[r2SCAN] monoclinic PbCGe2Si6 [Cm, No. 8]: mean distance from C to its 4 nearest neighbours = 2.032 Å, mean distance from Pb to its 4 nearest neighbours = 2.603 Å